DFT results

SCAN run on Ag2HgPd4Zn [P4/mmm, #123], (1,1) superlattice finished: volume per atom = 15.8 Å3/atom
DFT-r2SCAN run on AgCdCuS4Sn [I-4, #82] finished: volume per atom = 22.8 Å3/atom